{"formula": "BaIn2", "sg": "Imma", "case": "under biaxial strain of +1.5% in the (001) plane, other dimensions fixed", "xc": "DFT (r2SCAN)", "mean distance to the closest neighbouring atom [Å]": 3.206, "shortest Ba nearest-neighbour distance [Å]": 3.581, "largest Ba–ligand distance in the first coordination shell [Å]": 4.441}